DFT results

According to transition-state theory on HSE06-D3(BJ)//r²SCAN+rVV10, the reaction CF3C2H4SH → C3H4F3S* + H* (by S-H scission, opening one of the surface's Si-O bonds) on methylated a-SiO2 (SiOCH model) with 2.8 Si-CH3 and 1.4 OH per nm² (1.45 nm² supercell, gas pressure 10 Pa) (remark: r2SCAN+rVV10 missed its lab check on sticking probabilities; one patch of a glass that a learned potential made; the slab may have a lower form; with estimated vibrations) has a log10 of the first-order rate constant for reaction of the adsorbed species, in s⁻¹, at 250 °C of -2.0.